Computed values

Calculations on WCr2Ga (space group P4/mmm) with DFT (r2SCAN) yield a n(W 5d) per atom summed over filled states of 4.9, a normalized first moment of the occupied W 5d projected density of states about EF of -3.13 eV, a n(Cr 3d) per atom summed over filled states of 5.2, a normalized first moment of the occupied Cr 3d projected density of states about EF of -2.32 eV, a n(Ga 4s) per atom summed over filled states of 1.1 and a normalized first moment of the occupied Ga 4s projected density of states about EF of -7.61 eV.

With DFT (r2SCAN), we obtain for B2CdO6Sr2 (space group C2/m, no. 12) a n(Cd 4d) per atom summed over filled states of 9.9, a mean energy of the filled cadmium 4d states measured from the valence band edge of -6.54 eV, a n(B 2p) per atom summed over filled states of 1.0, a mean energy of the filled boron 2p states measured from the valence band edge of -4.22 eV, a n(O 2p) per atom summed over filled states of 5.1 and a mean energy of the filled oxygen 2p states measured from the valence band edge of -2.57 eV.

With DFT (r2SCAN), we obtain for LaZnGeF (space group P4/nmm) a n(La 5d) per atom summed over filled states of 1.7, a normalized first moment of the occupied La 5d projected density of states about EF of -4.12 eV, a n(La 4f) per atom summed over filled states of 0.2, a normalized first moment of the occupied La 4f projected density of states about EF of -2.84 eV, a n(Zn 3d) per atom summed over filled states of 9.9 and a normalized first moment of the occupied Zn 3d projected density of states about EF of -7.85 eV.

Calculations on intermetallic LaTiNbIr2 (space group I-4m2, no. 119) with DFT (r2SCAN) yield a n(Nb 4d) per atom summed over filled states of 4.2, a normalized first moment of the occupied Nb 4d projected density of states about EF of -2.71 eV, a n(Ir 5d) per atom summed over filled states of 7.9 and a normalized first moment of the occupied Ir 5d projected density of states about EF of -3.44 eV.